1. Sc2Al3Ge2 (C2/m): GGA-PBEsol Debye temperature from elastic constants 493.3 K
2. Ba2In2Bi2P (C2/m): GGA-PBEsol Debye temperature from elastic constants 161.2 K
3. Y3Ag2Si4 (C2/m): GGA-PBEsol Debye temperature from elastic constants 397.5 K
4. ScNiCu (Cmcm): GGA-PBEsol Debye temperature from elastic constants 357.2 K
5. La2Rh2Ga (Cmce): GGA-PBEsol Debye temperature from elastic constants 166.6 K
6. SrPd2Sb (Pnma): GGA-PBEsol Debye temperature from elastic constants 225.3 K
7. InGaPAs (P2221): PET-OMAD-S (machine-learned potential) Debye temperature from elastic constants 288.9 K
8. Ca2PoTe (P4/mmm): GGA-PBEsol Debye temperature from elastic constants 217.6 K
9. CaPdAg (Imma): r²SCAN Debye temperature from elastic constants 266.7 K
10. Mn4VPtC2 (Immm): GGA-PBEsol Debye temperature from elastic constants 627.1 K
11. Co2Au10In3Sn (Cm): PET-OMat-S (machine-learned potential) Debye temperature from elastic constants 140.8 K
12. Sn2Si3C2Ge3 (I-4m2): GGA-PBEsol Debye temperature from elastic constants 348.5 K
13. ZnAl2O4 (Cmcm): rigid-ion Morse (force field) Debye temperature from elastic constants 744.2 K
14. YAu6Al (C2/m): r²SCAN Debye temperature from elastic constants 159.4 K
15. CaMg5Pt6 (Cmmm): GGA-PBEsol Debye temperature from elastic constants 294.2 K
16. MgSnSb2 (I-42d): GGA-PBEsol Debye temperature from elastic constants 188.8 K